- rocksalt MgO, N-for-O substitution adjacent to a Mg vacancy (NO–VMg), charge 0, spin 1/2, about Cs symmetry, nucleus: Mg with 5 O at 2.01 to 2.09 Å, 2.82 Å from the atom with the most spin: PBEsol on HSE06 geometries (remark: this charge is never the stable one) quadrupole coupling eQVzz/h of ²⁵Mg 8.88 MHz, net spin on the atom (in its Voronoi cell) 0.009 electrons